Computed values

Ni(PF3)4* → Ni(PF3)3* + PF3* on the (111) face of NiSi, Ni/Si-terminated, with 2.6 H nm⁻² preadsorbed, surface cell area 1.54 nm² by RPBE//rev-vdW-DF2 (remark: the reactant is unbound in this method, so this means little) -> activation barrier from the adsorbed reactant 1.38 eV
Ga on Si's site near the interface of pseudomorphic Si0.75Ge0.25 on Si(001), 2.0 Å into the Si from interface 1, at a site bonded to 4 Si, Fermi level at the VBM of Si0.75Ge0.25, against α-Ga and Si by r2SCAN (remark: one site in one model; not checked against measurements) -> formation energy (charge -1) 0.56 eV
amorphous InGaZnO4, In atom (neighbours O at 2.08, 2.10, 2.23, 2.26 and 2.28 Å; nearest metal Zn at 3.03 Å; 6.22 Å from the defect) at an O vacancy holding one H (charge 0; as H on metal; the missing O was bonded to 1 Ga and 2 Zn; nearest metals Ga at 1.9 Å, Zn at 1.9 Å, Zn at 2.2 Å, Zn at 3.4 Å and Ga at 3.8 Å) by r2SCAN (remark: not checked against measurements; a learned potential made the glass; it may ionize in a larger cell; this method's Ga and In couplings were 30 to 70% too small in two measured radicals; the isotropic part lacks core polarization; this form is never the stable one in HSE06) -> isotropic ¹¹⁵In hyperfine coupling 91.9 MHz, principal ¹¹⁵In hyperfine value (smallest in size) 91.5 MHz, principal ¹¹⁵In hyperfine value (middle in size) 91.6 MHz, principal ¹¹⁵In hyperfine value (largest in size) 92.6 MHz
initially clean Al(111) with 4.8 O atoms added per nm², recoil ejection of Al from the surface, 0 K, 0.83 nm² cell, Al kicked outward along the normal, 8 Al-Al and 2 Al-O bonds to the surface, 0.70 Å below the topmost atom by r2SCAN (remark: this method missed its lab check on differences between elements' cohesive energies) -> frozen-atom removal energy (to take neutral Al far away with every atom frozen) 6.22 eV
Sb2Te3, recoiling Sb atom, tetradymite structure, bonded to 6 Te, 140-atom cell at 0 K, at r2SCAN+rVV10's lattice, kicked along [-0.38 -0.62 1 0.15], 31° from pointing at a bonded neighbour, on a line that passes 1.5 Å from the Te atom 2.6 Å ahead by r2SCAN molecular dynamics (remark: not checked against measurements; from the kinematics of one head-on collision with a free atom) -> minimum H ion energy to give the threshold recoil (for any lasting damage) 222 eV, minimum He ion energy to give the threshold recoil (for any lasting damage) 58.7 eV, minimum B ion energy to give the threshold recoil (for any lasting damage) 24.2 eV, minimum F ion energy to give the threshold recoil (for any lasting damage) 15.5 eV, minimum Ar ion energy to give the threshold recoil (for any lasting damage) 9.73 eV, minimum As ion energy to give the threshold recoil (for any lasting damage) 7.68 eV
bare wurtzite ZnO(10-10), surface Zn atom (bonded to 3 O, and to F of the adsorbate; level with the adsorbate-free surface's top heavy atom) beside reacted ClF3 (split into ClF2 (on O and Zn) and F (on Zn)), coverage 0.75 per nm² by r2SCAN ΔSCF on r2SCAN+rVV10 geometries (remark: its lab check passed, but had no case like this; its calibration, in a metal, may not carry over; other products may be lower) -> core-level Zn 2p3/2 binding energy (from the vacuum level of the adsorbate-free surface, calibrated to one measured line) 1026.26 eV
Si4O5N2 on Si(001), Si atom (bonded to 1 H at 1.47 Å, 2 O at 1.61 to 1.62 Å and 1 N at 1.72 Å; 1.9 Å from the defect's centre; 4.6 Å into the amorphous Si4O5N2 from the other interface) at an O vacancy (charge +1; spin moment 1 μB; 4.7 Å into the amorphous Si4O5N2 from the interface) in a stack by PBEsol ΔSCF on HSE06 geometries (remark: atoms' shifts narrowly missed their lab check; one small model of the interface; the mean of any spin-split line; atoms move off their sites; a bond of the stack has broken; the frozen core made Si's shifts 12% too large in test molecules; includes this model's interface dipole) -> core-level Si 2p binding-energy shift (relative to the mean line inside the Si without the defect) 3.09 eV
adsorbed Ti6 cluster on an α-cristobalite SiO2(101) slab with areal densities of 2.4 nm⁻² for OSi(CH3)3 and 2.4 nm⁻² for OH, lowest-energy structure found, unreacted with the surface by r2SCAN+rVV10 (remark: this method missed its lab check; may include a change of the surface itself; an atom lies within the surface; includes the cost of raising sunken adatoms to the surface; a much lower form may have been missed; rests on an intact structure that is metastable against reacting with the surface; the program warned about an electronic state; the flat form may be barely stable, or a saddle; the heaped form may be barely stable, or a saddle; the flat form isn't level) -> binding energy per atom against isolated adatoms (positive if bound) 1.76 eV
cobalt [P63/mmc], under uniaxial tension along [10-10], all other stress components relaxed by PBEsol (remark: past the first instability in PBEsol) -> shortest Co-Co distance (among the unstrained crystal's neighbours, at the highest stress) 2.38 Å, longest Co-Co distance (among the unstrained crystal's neighbours, at the highest stress) 2.86 Å
Rh(C2H4)2Cp adsorbed on Rh(111) precovered with 7.6 CO per nm², surface cell area 1.57 nm² by rev-vdW-DF2 -> net Bader charge on the adsorbate 0.54 e, work function change on adsorption -1.45 eV, highest harmonic wavenumber of the adsorbate 3134 cm-1
rhodium aluminide [Pm-3m], unsupported 5.05-nm-thick nanosheet with (110) faces, made, decomposed using atomic-sphere projections, conduction along [001] at 300 K, film of 24 atomic planes by r2SCAN -> share of the ballistic conductance (layer 1 from the top, Al/Rh) 7.4 %, share of the ballistic conductance (layer 2 from the top, Al/Rh) 4.7 %, share of the ballistic conductance (layer 3 from the top, Al/Rh) 3.8 %, share of the ballistic conductance (layer 4 from the top, Al/Rh) 3.5 %, share of the ballistic conductance (layer 5 from the top, Al/Rh) 3.6 %, share of the ballistic conductance (layer 6 from the top, Al/Rh) 3.7 %
Ge(110), with one H on each top Ge atom, etch step (*Ge)(*GeH)2GeF + HCl(g) → (*GeH)2GeClF + *GeH (HCl breaking the Ge-Ge back bond), 1.36 nm² cell by HSE06-D3(BJ)//r2SCAN+rVV10 with a ωB97M-V cluster correction (remark: r2SCAN+rVV10 missed its lab check on barriers) -> activation barrier (from the adsorbed state) 2.08 eV, transition-state energy (relative to the separated reactants) 1.77 eV, reverse barrier 2.00 eV
diamond(100)-(2×1) whose dimer atoms each carry one H, with 1.0 HF adsorbed per nm², 1.01 nm² surface cell by r2SCAN+rVV10 (remark: a rebuilt layer, which a real surface needn't reach; from a provisional projection) -> mean ICOHP of the intact back bonds to C before the modification (surface C bonded to 1 F of the added atoms) -10.07 eV, mean ICOHP of the intact back bonds to C after the modification (surface C bonded to 1 F of the added atoms) -10.26 eV
Ti–O bond cleavage by HF in the titanium silicate cluster model Ti(OH)3-OSi(OH)3 in aqueous solution, 3 extra explicit H2O, [etchant] = 1 M, incoming ligand coordinates to the metal first by ωB97M-V/SMD//B3LYP-D4 (remark: this method missed its lab check; includes the metal's uptake of water; the metal may hold too few waters; forms with a further bridge, which can be much lower, were left out) -> Gibbs energy of the reactant complex relative to the separated reactants (25 °C) -9.0 kJ/mol, Gibbs energy of the first transition state relative to the separated reactants (Ti-F forms, 25 °C) -6.7 kJ/mol, Gibbs energy of the first intermediate relative to the separated reactants (with the bond whole and a new group other than water on the metal, 25 °C) -42.2 kJ/mol, Gibbs energy of the second intermediate relative to the separated reactants (with the bond whole and a new group other than water on the metal, 25 °C) -11.3 kJ/mol, Gibbs energy of the third transition state relative to the separated reactants (Ti-O breaks, 25 °C) 0.4 kJ/mol
the reaction RuCl2(CO)3* → RuCl2(CO)2* + CO* on Ru(0001) precovered with 23.6 B per nm², 1.02 nm² cell by harmonic transition-state theory on r2SCAN+rVV10//rev-vdW-DF2 (remark: the same calculation in rev-vdW-DF2 missed its lab check on clean surfaces' barriers; the layer has a lower arrangement that the search missed; the barrier may be too high, as the path starts above the reactants' lowest state; the saddle has no imaginary mode on a rigid slab; the search may have missed a lower arrangement of the layer; a lower path, on which other bonds change too, may exist; may be too fast, as any rise to the separated fragments isn't counted) -> log10 of the reaction probability per collision from the gas (300 °C) 0.0
clean W(110), ordered monolayer of the phosphonic acid C6H2F5O3P (R-PO(OH)2 → RPO3H* + ½ H2, R = pentafluorophenyl), surface density 4.04 molecules per nm², 2 in each cell by optB88-vdW on rev-vdW-DF2 geometries (remark: this kind of calculation missed its lab check; such changes were mostly too negative; noisy by about 0.05 eV) -> change in work function on coating -1.07 eV
β-Si3N4(0001) with 6.0 NH2 and 6.0 NH per nm², band of the antisymmetric Mo-F stretch of F bonded to Mo (mixed with the torsion of NH2 bonded to Si; one mode per cell) at the reacting site after the step N-MoF5* + NH3 → N-MoF4(NH2)* + HF (earlier: MoF6 binds at N-H and loses F as HF; one surface proton had also moved), 1.5 nm² cell by rev-vdW-DF2 (remark: such values missed their lab check in r2SCAN+rVV10; the product may have lower forms; less sure, as it couples to atoms that were held) -> harmonic wavenumber 460 cm-1
added Sn atom in a-Si4O5N2, q = 0, ensemble mean over amorphous models, lowest-energy site in each by r2SCAN (remark: a learned potential made the glass) -> Bader charge of Sn 0.93 e, net spin moment 0.0 μB
amorphous In-Ga-Zn-O (In:Ga:Zn = 1:2:1), O atom (bonded to 2 Ga and 2 Zn; 3.27 Å from the defect) at an O vacancy (charge 0; the missing O was bonded to 2 Ga and 1 Zn; nearest metals Ga at 1.6 Å, Ga at 1.9 Å, Zn at 2.6 Å, Ga at 3.0 Å and Ga at 3.1 Å) by HSE06 on r2SCAN geometries (remark: such values missed their lab check; a learned potential made the glass) -> quadrupole coupling C_Q of ¹⁷O -3.05 MHz
H/Ge(111) surface, H-covered everywhere but the reaction site, reaction Cl* + H* → HCl(g) (recombinative desorption) at two neighbouring top atoms (Ge-Cl and Sn-H), 1.25 nm² surface cell by r2SCAN+rVV10 (remark: this method missed its lab check on barriers; no saddle was found) -> activation barrier 1.97 eV
elementary step MoO2F2* → MoO2F* + F* on CH3-covered Mo(110) with 7.1 preadsorbed CH3 per nm², surface cell area 1.12 nm² by r2SCAN+rVV10//rev-vdW-DF2 (remark: the same calculation in rev-vdW-DF2 missed its lab check on clean surfaces' barriers; the barrier may be too high, as the path starts above the reactants' lowest state; the saddle has no imaginary mode on a rigid slab) -> activation barrier from the adsorbed reactant 0.92 eV, energy of the transition state relative to the gas-phase reactant -2.66 eV, energy of the transition state less that on the clean surface, both relative to the gas 1.44 eV
cubic yttrium oxide [Ia-3], complex of Ge at the Y position and Ge at the Y position (Ge(Y)–Ge(Y)), charge +1, spin 1/2, on the Y site with 6 O at a mean 2.28 Å and the Y site with 6 O at a mean 2.28 Å, about C1 symmetry, nucleus: O with 1 Ge at 1.82 Å and 2 Y at 2.26 to 2.32 Å, 1.82 Å from the atom with the most spin by DD-PBE0 on HSE06 geometries (remark: this charge is never the stable one) -> isotropic ¹⁷O hyperfine coupling a -48.1 MHz, axial ¹⁷O hyperfine coupling b (A∥ = a + 2b) -15.3 MHz, quadrupole coupling eQVzz/h of ¹⁷O -5.43 MHz, net spin on the atom (in its Voronoi cell) 0.092 electrons
6-cation-layer rutile (P42/mnm) SnO2(110) slab in vacuum, 1 Ti_Sn in a bare 2×1 cell of 43 Å², dopants in the first subsurface cation layer by one-shot HSE06 on r2SCAN+rVV10 orbitals and geometries (remark: not checked against measurements; the k-mesh can miss a band edge) -> ionisation energy (face near the dopants) 8.70 eV, ionisation energy (far face) 8.54 eV, electron affinity (face near the dopants) 6.32 eV, electron affinity (far face) 6.17 eV, calculated band gap (counting any surface states) 2.37 eV
gaseous CoCl2(C2H4), name: dichloro(ethylene)cobalt by binary-encounter-Bethe (BEB) theory on G0W0 levels//ωB97X-D3(BJ) (remark: not checked against measurements) -> total electron-impact ionization cross section at 12 eV 0.388 Å², total electron-impact ionization cross section at 15 eV 2.14 Å², total electron-impact ionization cross section at 20 eV 5.24 Å², total electron-impact ionization cross section at 30 eV 9.81 Å², total electron-impact ionization cross section at 50 eV 13.8 Å², total electron-impact ionization cross section at 70 eV 14.8 Å²
amorphous Ga-Zn oxide (Ga:Zn = 1:1), O atom (neighbours Ga at 1.77 Å (which has 4 O), Zn at 1.93 Å (4 O), Zn at 2.06 Å (4 O)), defect-free, quenched sample 2, 1 eV broadening, energy scale calibrated to ZnO's measured peak by r2SCAN with a full core hole (remark: such values missed their lab check; a learned potential made the glass) -> peak energy of the O K-edge absorption (5th of 5 peaks) 544.6 eV
near-interface H interstitial at Si3N4 on GaN(1-100), 0.0 Å into the GaN from interface 2, bonded to 1 N at charge +1, bonded to 1 Si at charge -1, Fermi level at the VBM of GaN, against H2 molecules by HSE06 (remark: one site in one model; the defect moves or rebonds away from this site; the H stays a proton, with its electrons on the stack's own atoms; not checked against measurements) -> formation energy (charge 0) 1.41 eV
4H-silicon carbide [P63mc], complex of a Si vacancy and vanadium at the Si position, Si(h) and Si(k) sites, total magnetization 2 μ_B (q = -1) and 1 μ_B (q = -2) by r2SCAN + one-dimensional multiphonon theory with HSE06 coupling (remark: the spin is unsure; from an extrapolated curve; such values missed their lab check badly, and real capture can be far faster) -> direct multiphonon capture cross-section at 300 K (electron capture at charge -1) 1.1e-18 cm²
slab model of the orthorhombic Pca21 Hf0.5Zr0.5O2 (101) surface (free-standing, 8 cation layers), polar along c, Hf and Zr alternating plane by plane, strained biaxially to -1.5%, 1 OH⁻ at the positive end and 1 H⁺ at the negative end of the polarization, per 36 Å² cell by one-shot HSE06 on r2SCAN+rVV10 orbitals and geometries (remark: not checked against measurements; the bare film is only metastable) -> energy change from the bare film (per pair of charges put on the faces, taking up H2O, negative if favorable) -3.203 eV
the reaction HCOOH* → HCOO* + H* on Ir(211) precovered with 1.6 (MeCp) per nm², 1.82 nm² cell by optB88-vdW//rev-vdW-DF2 (remark: the same calculation in rev-vdW-DF2 missed its lab check on clean surfaces' barriers; the clean surface's cell may differ in width) -> energy of the transition state less that on the clean surface, both relative to the gas -0.05 eV
gaseous Ir(allyl)2, name: bis(allyl)iridium by G0W0@ωB97X-D3(BJ)//ωB97X-D3(BJ) (remark: not checked against measurements) -> binding energy of occupied level 7 (counted from the highest, with levels of like energy grouped) 9.1 eV, binding energy of occupied level 8 (counted from the highest, with levels of like energy grouped) 9.4 eV, binding energy of occupied level 9 (counted from the highest, with levels of like energy grouped) 10.4 eV, binding energy of occupied level 10 (counted from the highest, with levels of like energy grouped) 10.5 eV, binding energy of occupied level 11 (counted from the highest, with levels of like energy grouped) 10.7 eV, binding energy of occupied level 12 (counted from the highest, with levels of like energy grouped) 12.1 eV
GaN(10-10), clean except for one Sc in the nearest like top site not bonded to the site, reaction NH3(g) + CH3* → NH2* + CH4(g) (exchange with a surface group; the molecule's H atom bonds to the surface group's C atom, and the rest of the molecule stays on the surface) at a surface Ga atom, with an H-terminated N neighbour, 1.32 nm² supercell by transition-state theory on r2SCAN+rVV10 (remark: not checked against measurements; the barrier may be largely the molecule's release from another site) -> log10 of the rate of crossing the barrier in s⁻¹ (from the gas at 1 Torr, per free site, 700 °C) 0.9, log10 of the rate of crossing the barrier in s⁻¹ (from the gas at 1 Torr, per free site, 900 °C) 1.0, log10 of the rate of crossing the barrier in s⁻¹ (from the gas at 1 Torr, per free site, 1100 °C) 1.1, log10 of the rate constant of crossing the barrier in s⁻¹ (from the adsorbed state, 700 °C) 4.3, log10 of the rate constant of crossing the barrier in s⁻¹ (from the adsorbed state, 900 °C) 5.8, log10 of the rate constant of crossing the barrier in s⁻¹ (from the adsorbed state, 1100 °C) 6.8
wurtzite aluminum nitride [P63mc], complex of S at the N position and Li at the Al position (S(N)–Li(Al)), global-minimum configuration found for each charge state by r2SCAN (remark: not checked against measurements) -> lowest principal value of the elastic dipole (positive if it expands the crystal) (charge -1, Fermi level at the valence band top) 9.8 eV, middle principal value of the elastic dipole (positive if it expands the crystal) (charge -1, Fermi level at the valence band top) 20.4 eV, highest principal value of the elastic dipole (positive if it expands the crystal) (charge -1, Fermi level at the valence band top) 21.5 eV